Compound & Case & Functional & Remark & Isotropic ²⁵Mg hyperfine coupling a [MHz] & Axial ²⁵Mg hyperfine coupling b (A∥ = a + 2b) [MHz] \\
\hline
rock-salt MgO & complex formed by N substituting for O and N substituting for O, charge -1, spin 1/2, about D2h symmetry, nucleus: Mg with 1 N at 2.09 Å and 5 O at 2.12 to 2.14 Å, 2.09 Å from the atom with the most spin, mean of 4 alike & PBEsol on HSE06 geometries & the isotropic part lacks core polarization & 2.07 & -0.12 \\